compound, space group, method, result
BaSi(AsO4)2, No. 12, r²SCAN, hole mass (along b) 1.1 m_e; hole mass (at 9° from [10−1]) 3.6 m_e; hole mass (at 7° from [101]) 24 m_e
Na5MnI8, No. 65, r2SCAN+U+rVV10, hole mass (along b) 3.6 m_e; hole mass (along a) 11 m_e; hole mass (along c) 31 m_e
AmO2(IO3)2, No. 14, r2SCAN+rVV10, hole mass (at 7° from a) 5.4 m_e; hole mass (along b) 9.5 m_e; hole mass (at 7° from the normal to the ab plane) 12 m_e
Ba5As4, No. 64, r2SCAN+rVV10, hole mass (along c) 0.42 m_e; hole mass (along b) 0.77 m_e; hole mass (along a) 4.0 m_e